DFT results

When polar orthorhombic (Pca21) ZrO$_{2}$ with Zn on 3.12% of the cation sites and compensating vacancies on 1.56% of the O sites (film constrained in plane to the (111) net of the polar phase, biaxially strained by 0%, own lowest-energy orientation, alloy modeled by one Zr$_{31}$ZnO$_{63}$ SQS) is calculated with DFT (r2SCAN) (remark: not checked against measurements), the pseudocubic lattice parameter, shortest axis is 5.072 angstrom, the intermediate axis length of the pseudocubic unit cell is 5.107 angstrom and the largest of the three pseudocubic cell lengths is 5.287 angstrom. When antipolar orthorhombic (Pbca) Hf0.5Zr0.5O2 with Y on 6.25% of the cation sites and W on 3.12% of the cation sites (stress-free, one quasi-random Zr15Hf14Y2WO64 cell) is calculated with DFT (LDA) (remark: not checked against measurements), the pseudocubic lattice parameter, shortest axis is 4.981 angstrom, the intermediate axis length of the pseudocubic unit cell is 5.030 angstrom and the largest of the three pseudocubic cell lengths is 5.201 angstrom. When polar orthorhombic (Pca21) HfO$_{2}$ with Gd on 6.25% of the cation sites and compensating vacancies on 1.56% of the O sites (film constrained in plane to the (111) net of the polar phase, biaxially strained by +3%, own lowest-energy orientation, alloy modeled by one Hf$_{30}$Gd$_{2}$O$_{63}$ SQS) is calculated with DFT (LDA) (remark: not checked against measurements), the pseudocubic lattice parameter, shortest axis is 5.063 angstrom, the intermediate axis length of the pseudocubic unit cell is 5.075 angstrom and the largest of the three pseudocubic cell lengths is 5.257 angstrom. When monoclinic (P21/c) ZrO$_{2}$ with Al on 12.5% of the cation sites and compensating vacancies on 3.12% of the O sites, with the dopants clustered on neighbouring sites (fully relaxed Zr$_{28}$Al$_{4}$O$_{62}$ supercell) is calculated with DFT (LDA) (remark: not checked against measurements), the pseudocubic lattice parameter, shortest axis is 5.058 angstrom, the intermediate axis length of the pseudocubic unit cell is 5.110 angstrom and the largest of the three pseudocubic cell lengths is 5.226 angstrom. When Pca2₁ ZrO$_{2}$:N (3.12% anion-site substitution, 1.56% of O sites vacant for charge compensation) (lattice-matched to the (001) plane of the polar phase at 0% biaxial strain, in its own lowest-energy orientation, Zr$_{32}$O$_{61}$N$_{2}$ supercell) is calculated with DFT (LDA) (remark: not checked against measurements), the pseudocubic lattice parameter, shortest axis is 5.020 angstrom, the intermediate axis length of the pseudocubic unit cell is 5.050 angstrom and the largest of the three pseudocubic cell lengths is 5.208 angstrom. When polar orthorhombic (Pca21) HfO$_{2}$ with Sc on 6.25% of the cation sites and compensating vacancies on 1.56% of the O sites (film constrained in plane to the (001) net of the polar phase, biaxially strained by 0%, own lowest-energy orientation, alloy modeled by one Hf$_{30}$Sc$_{2}$O$_{63}$ SQS) is calculated with DFT (LDA) (remark: not checked against measurements), the pseudocubic lattice parameter, shortest axis is 4.977 angstrom, the intermediate axis length of the pseudocubic unit cell is 5.009 angstrom and the largest of the three pseudocubic cell lengths is 5.174 angstrom. We ran DFT (r2SCAN) on antipolar orthorhombic (Pbca) HfO$_{2}$ doped with 6.25 cat.% Lu, charge-compensated by oxygen vacancies on 1.56% of the O sites (film constrained in plane to the (111) net of the polar phase, biaxially strained by +2%, own lowest-energy orientation, alloy modeled by one Hf$_{30}$Lu$_{2}$O$_{63}$ SQS) (remark: not checked against measurements) and found that its pseudocubic lattice parameter, shortest axis is 5.070 angstrom, its intermediate axis length of the pseudocubic unit cell is 5.129 angstrom and its largest of the three pseudocubic cell lengths is 5.277 angstrom. We ran DFT (r2SCAN) on antipolar orthorhombic (Pbca) Hf0.5Zr0.5O2 with La on 6.25% of the cation sites, Ce on 3.12% of the cation sites and compensating vacancies on 1.56% of the O sites (stress-free, one quasi-random Zr15Hf14La2CeO63 cell) (remark: not checked against measurements) and found that its pseudocubic lattice parameter, shortest axis is 5.072 angstrom, its intermediate axis length of the pseudocubic unit cell is 5.150 angstrom and its largest of the three pseudocubic cell lengths is 5.286 angstrom. We ran r²SCAN+rVV10 on Y-doped m-ZrO$_{2}$ (P21/c), 12.5 cat% Y, with 3.12% compensating O vacancies (film constrained in plane to the (001) net of the polar phase, biaxially strained by 0%, own lowest-energy orientation, alloy modeled by one Zr$_{28}$Y$_{4}$O$_{62}$ SQS) (remark: not checked against measurements) and found that its pseudocubic lattice parameter, shortest axis is 5.101 angstrom, its intermediate axis length of the pseudocubic unit cell is 5.283 angstrom and its largest of the three pseudocubic cell lengths is 5.322 angstrom. We ran DFT (LDA) on antipolar orthorhombic Pbca ZrO$_{2}$ (ε$_{xx}$ = ε$_{yy}$ = -2% referred to the polar phase's (101) plane, this phase's own lowest-energy orientation) (remark: not checked against measurements) and found that its pseudocubic lattice parameter, shortest axis is 4.916 angstrom, its intermediate axis length of the pseudocubic unit cell is 5.014 angstrom and its largest of the three pseudocubic cell lengths is 5.205 angstrom. We ran DFT (LDA) on Nd-doped m-ZrO$_{2}$ (P21/c), 6.25 cat% Nd, with 1.56% compensating O vacancies (film constrained in plane to the (001) net of the polar phase, biaxially strained by 0%, own lowest-energy orientation, alloy modeled by one Zr$_{30}$Nd$_{2}$O$_{63}$ SQS) (remark: not checked against measurements) and found that its pseudocubic lattice parameter, shortest axis is 5.039 angstrom, its intermediate axis length of the pseudocubic unit cell is 5.234 angstrom and its largest of the three pseudocubic cell lengths is 5.250 angstrom. When Ti-doped antipolar orthorhombic Pbca ZrO$_{2}$ with 12.5% of the cation sites occupied by Ti (film constrained in plane to the (111) net of the polar phase, biaxially strained by -2%, own lowest-energy orientation, alloy modeled by one Zr$_{28}$Ti$_{4}$O$_{64}$ SQS) is calculated with DFT (r2SCAN) (remark: not checked against measurements), the pseudocubic lattice parameter, shortest axis is 4.973 angstrom, the intermediate axis length of the pseudocubic unit cell is 5.033 angstrom and the largest of the three pseudocubic cell lengths is 5.215 angstrom. We ran DFT (LDA) on polar orthorhombic (Pca21) Hf$_{0.5}$Zr$_{0.5}$O$_{2}$ with Mg on 3.12% of the cation sites and compensating vacancies on 1.56% of the O sites (film constrained in plane to the (001) net of the polar phase, biaxially strained by +3%, own lowest-energy orientation, alloy modeled by one Zr$_{16}$Hf$_{15}$MgO$_{63}$ SQS) (remark: not checked against measurements) and found that its pseudocubic lattice parameter, shortest axis is 4.898 angstrom, its intermediate axis length of the pseudocubic unit cell is 5.145 angstrom and its largest of the three pseudocubic cell lengths is 5.343 angstrom. When antipolar o-ZrO$_{2}$ (Pbca) with 6.25% of cation sites occupied by Ca and 6.25% by W (fully relaxed, single Zr$_{28}$Ca$_{2}$W$_{2}$O$_{64}$ SQS) is calculated with DFT (r2SCAN) (remark: not checked against measurements), the pseudocubic lattice parameter, shortest axis is 5.052 angstrom, the intermediate axis length of the pseudocubic unit cell is 5.107 angstrom and the largest of the three pseudocubic cell lengths is 5.265 angstrom. When yttrium and tungsten co-doped tetragonal-phase Hf$_{0.5}$Zr$_{0.5}$O$_{2}$ (P42/nmc), at 12.5% and 6.25% of cation sites, respectively (fully relaxed, single Hf$_{13}$Zr$_{13}$Y$_{4}$W$_{2}$O$_{64}$ SQS) is calculated with DFT (LDA) (remark: not checked against measurements; the tetragonal cell is distorted, and is tetragonal only on average), the pseudocubic lattice parameter, shortest axis is 5.048 angstrom, the intermediate axis length of the pseudocubic unit cell is 5.074 angstrom and the largest of the three pseudocubic cell lengths is 5.142 angstrom. When tetragonal (P42/nmc) ZrO2 with Y on 6.25% of the cation sites and H on 3.12% of the anion sites (stress-free, one quasi-random Zr30Y2O62H2 cell) is calculated with DFT-PBEsol (remark: not checked against measurements), the pseudocubic lattice parameter, shortest axis is 5.080 angstrom, the intermediate axis length of the pseudocubic unit cell is 5.085 angstrom and the largest of the three pseudocubic cell lengths is 5.174 angstrom.